Calculated properties

delafossite CuInO2 (R-3m); DFT-HSE06; computed direct band gap: 2.416 eV
GaP (110), 9.6 Å slab; HSE06@PBE; computed direct band gap: 2.379 eV [expt.: bulk GaP (F-43m): smallest direct gap = 2.9 eV (0 K)]
ordered Cs₀.₅K₀.₅Br (112̄0) (No. 166), 7.5 Å slab; DFT-PBE; computed direct band gap: 3.535 eV
ScY₂AlO₆ (112̄0) (No. 187), 3.5 Å slab; DFT-r2SCAN; computed direct band gap: 4.152 eV